{"formula": "amorphous In-Ga oxide (In:Ga = 1:2)", "case": "O atom (bonded to 1 In and 2 Ga; 3.57 Å from the defect) at interstitial H (charge +1; as a hydroxyl; nearest metals Ga at 2.3 Å, Ga at 2.4 Å, In at 2.5 Å, Ga at 3.0 Å and In at 3.0 Å)", "xc": "r2SCAN meta-GGA", "remark": "not checked against measurements; a learned potential made the glass; without the cell's charged background, about 0.2 eV higher per unit of positive charge; with the core hole its sign may differ", "initial-state O 1s core-level shift (CLS) from the mean O binding energy in the defect-free film [eV]": 0.08, "initial-state chemical shift of the O 1s XPS binding energy from the same atom's defect-free value [eV]": 0.18}
{"formula": "amorphous In-Ga-Zn oxide (In:Ga:Zn = 1:4:1)", "case": "O atom (bonded to 1 In and 2 Ga; 3.07 Å from the defect) at interstitial H (charge -1; as H on metal; nearest metals In at 1.8 Å, In at 3.0 Å, Ga at 3.1 Å, Ga at 3.2 Å and Ga at 3.2 Å)", "xc": "r2SCAN meta-GGA", "remark": "not checked against measurements; a learned potential made the glass; usually not the lowest form at this charge; includes a lasting rearrangement of the glass; without the cell's charged background, about 0.2 eV higher per unit of positive charge; with the core hole its sign may differ", "initial-state O 1s core-level shift (CLS) from the mean O binding energy in the defect-free film [eV]": 0.09, "initial-state chemical shift of the O 1s XPS binding energy from the same atom's defect-free value [eV]": -0.06}
{"formula": "In-Ga-Zn oxide (amorphous, 2:3:1 metal atomic ratio)", "case": "O atom (bonded to 1 In and 2 Ga; 3.36 Å from the defect) at interstitial H (charge -1; as a hydroxyl; nearest metals In at 2.6 Å, Ga at 2.6 Å, In at 2.7 Å, Ga at 2.8 Å and In at 2.8 Å)", "xc": "r2SCAN meta-GGA", "remark": "not checked against measurements; a learned potential made the glass; metals trap two of the electrons, and in HSE06 such forms are almost never as stable as charge +1; includes a lasting rearrangement of the glass; without the cell's charged background, about 0.2 eV higher per unit of positive charge; with the core hole its sign may differ", "initial-state O 1s core-level shift (CLS) from the mean O binding energy in the defect-free film [eV]": -0.63, "initial-state chemical shift of the O 1s XPS binding energy from the same atom's defect-free value [eV]": -1.28}
{"formula": "In-Ga-Zn oxide (amorphous, 2:1:1 metal atomic ratio)", "case": "O atom (bonded to 2 In and 1 Ga; 2.88 Å from the defect) at an O vacancy holding one H (charge -1; as H on metal; the missing O was bonded to 1 In, 1 Ga and 1 Zn; nearest metals Ga at 1.5 Å, In at 1.9 Å, Zn at 2.4 Å, Ga at 3.4 Å and Ga at 3.6 Å)", "xc": "r2SCAN meta-GGA", "remark": "not checked against measurements; a learned potential made the glass; it may ionize in a larger cell; metals trap two of the electrons, and in HSE06 such forms are almost never as stable as charge +1; without the cell's charged background, about 0.2 eV higher per unit of positive charge; with the core hole its sign may differ", "initial-state O 1s core-level shift (CLS) from the mean O binding energy in the defect-free film [eV]": -0.36, "initial-state chemical shift of the O 1s XPS binding energy from the same atom's defect-free value [eV]": -0.07}
{"formula": "amorphous In2O3", "case": "O atom (bonded to 4 In; 3.22 Å from the defect) at an O vacancy holding two H (charge +2; as one H on metal and a hydroxyl; the missing O was bonded to 3 In; nearest metals In at 2.2 Å, In at 2.3 Å, In at 2.4 Å, In at 3.2 Å and In at 3.2 Å)", "xc": "r2SCAN meta-GGA", "remark": "not checked against measurements; a learned potential made the glass; without the cell's charged background, about 0.2 eV higher per unit of positive charge; with the core hole its sign may differ", "initial-state O 1s core-level shift (CLS) from the mean O binding energy in the defect-free film [eV]": 0.31, "initial-state chemical shift of the O 1s XPS binding energy from the same atom's defect-free value [eV]": 0.17}
{"formula": "In-Ga-Zn oxide (amorphous, 1:1:2 metal atomic ratio)", "case": "O atom (neighbours Ga at 1.96 Å (which has 5 O), Zn at 2.08 Å (5 O), In at 2.15 Å (6 O), In at 2.18 Å (5 O)), undefected host, quenched structure no. 7", "xc": "r2SCAN meta-GGA", "remark": "not checked against measurements; a learned potential made the glass", "initial-state O 1s core-level shift (CLS) from the mean O binding energy in the defect-free film [eV]": -0.25}
{"formula": "In-Ga-Zn oxide (amorphous, 2:1:3 metal atomic ratio)", "case": "O atom (bonded to 2 In and 1 Zn; 3.33 Å from the defect) at interstitial H (charge -1; as a hydroxyl; nearest metals In at 2.5 Å, In at 2.5 Å, Zn at 2.9 Å, In at 2.9 Å and Zn at 3.0 Å)", "xc": "r2SCAN meta-GGA", "remark": "not checked against measurements; a learned potential made the glass; metals trap two of the electrons, and in HSE06 such forms are almost never as stable as charge +1; includes a lasting rearrangement of the glass; without the cell's charged background, about 0.2 eV higher per unit of positive charge; with the core hole its sign may differ", "initial-state O 1s core-level shift (CLS) from the mean O binding energy in the defect-free film [eV]": -0.57, "initial-state chemical shift of the O 1s XPS binding energy from the same atom's defect-free value [eV]": -0.03}
{"formula": "amorphous ternary oxide containing indium and zinc in a mole ratio of 2 to 1", "case": "O atom (bonded to 3 In and 1 Zn; 2.84 Å from the defect) at interstitial H (charge +1; as a hydroxyl; nearest metals In at 2.6 Å, In at 2.7 Å, In at 2.7 Å, Zn at 2.8 Å and In at 2.9 Å)", "xc": "r2SCAN meta-GGA", "remark": "not checked against measurements; a learned potential made the glass; includes a lasting rearrangement of the glass; without the cell's charged background, about 0.2 eV higher per unit of positive charge; with the core hole its sign may differ", "initial-state O 1s core-level shift (CLS) from the mean O binding energy in the defect-free film [eV]": -0.27, "initial-state chemical shift of the O 1s XPS binding energy from the same atom's defect-free value [eV]": -0.02}
{"formula": "amorphous ternary oxide containing indium and gallium in a mole ratio of 2 to 1", "case": "O atom (bonded to 3 In and 1 Ga; 2.65 Å from the defect) at an O vacancy holding one H (charge -1; as H on metal; the missing O was bonded to 2 In and 1 Ga; nearest metals In at 1.6 Å, Ga at 1.8 Å, In at 2.2 Å, In at 3.5 Å and In at 3.5 Å)", "xc": "r2SCAN meta-GGA", "remark": "not checked against measurements; a learned potential made the glass; it may ionize in a larger cell; metals trap two of the electrons, and in HSE06 such forms are almost never as stable as charge +1; without the cell's charged background, about 0.2 eV higher per unit of positive charge; with the core hole its sign may differ", "initial-state O 1s core-level shift (CLS) from the mean O binding energy in the defect-free film [eV]": -0.28, "initial-state chemical shift of the O 1s XPS binding energy from the same atom's defect-free value [eV]": -0.24}
{"formula": "In-Ga-Zn oxide (amorphous, 1:3:6 metal atomic ratio)", "case": "O atom (bonded to 3 Zn; 3.39 Å from the defect) at an O vacancy holding one H (charge +1; as H on metal; the missing O was bonded to 2 Ga and 1 Zn; nearest metals Ga at 1.8 Å, Ga at 1.8 Å, Zn at 2.6 Å, Zn at 3.2 Å and Ga at 3.4 Å)", "xc": "r2SCAN meta-GGA", "remark": "not checked against measurements; a learned potential made the glass; without the cell's charged background, about 0.2 eV higher per unit of positive charge; with the core hole its sign may differ", "initial-state O 1s core-level shift (CLS) from the mean O binding energy in the defect-free film [eV]": -0.69, "initial-state chemical shift of the O 1s XPS binding energy from the same atom's defect-free value [eV]": -0.04}
{"formula": "amorphous ternary oxide containing indium and zinc in a mole ratio of 1 to 2", "case": "O atom (bonded to 4 Zn; 3.45 Å from the defect) at an O vacancy (charge +2; the missing O was bonded to 1 In and 3 Zn; nearest metals Zn at 1.6 Å, Zn at 2.2 Å, Zn at 2.2 Å, In at 3.2 Å and In at 3.3 Å)", "xc": "r2SCAN meta-GGA", "remark": "not checked against measurements; a learned potential made the glass; includes a lasting rearrangement of the glass; without the cell's charged background, about 0.2 eV higher per unit of positive charge; with the core hole its sign may differ", "initial-state O 1s core-level shift (CLS) from the mean O binding energy in the defect-free film [eV]": -0.14, "initial-state chemical shift of the O 1s XPS binding energy from the same atom's defect-free value [eV]": -0.62}
{"formula": "In-Ga-Zn oxide (amorphous, 3:1:1 metal atomic ratio)", "case": "O atom (bonded to 2 In and 1 Ga; 2.52 Å from the defect) at an O vacancy with one H 3.9 Å away (charge -1; as H on metal; the missing O was bonded to 2 In and 1 Zn; the metals nearest to the vacant site are Ga at 1.1 Å, Zn at 1.8 Å, Zn at 2.0 Å, In at 3.3 Å and Zn at 3.4 Å)", "xc": "r2SCAN meta-GGA", "remark": "not checked against measurements; a learned potential made the glass; it may ionize in a larger cell; metals trap two of the electrons, and in HSE06 such forms are almost never as stable as charge +1; without the cell's charged background, about 0.2 eV higher per unit of positive charge; with the core hole its sign may differ", "initial-state O 1s core-level shift (CLS) from the mean O binding energy in the defect-free film [eV]": -0.04, "initial-state chemical shift of the O 1s XPS binding energy from the same atom's defect-free value [eV]": -0.01}